Calculations on Al substituting for In in Sc3Pd2In3 in P-62m (1 in 9) with DFT (PBEsol) yield a substitutional energy of 0.12 eV.
With BEEF-vdW, we obtain for a neutral O vacancy in KBa2O6I in R-3 (30-atom cell) a calculated widest band gap in the vicinity of the Fermi level of 2.353 eV and a calculated occupied-unoccupied gap of 2.353 eV.
Calculations on the (110) surface of TaFeRhZn in F-43m (4.2 Å film) with MACE-MPA-0 (machine-learned potential) yield a γ_surf of 2.00 J m-2.
Calculations on a vanadium dopant on a Zn site (site 3 of 3) in alpha-trizinc diphosphide (1 in 24) with r2SCANh yield a calculated widest band gap in the vicinity of the Fermi level of 0.827 eV, a calculated occupied-unoccupied gap of 0.827 eV, a net spin magnetization integrated over the cell of 3 μB and a largest on-site spin moment of 2.329 μB. Experimentally, undoped Zn3P2 (tetragonal, P42/nmc) has a band gap of 1.5 eV (direct).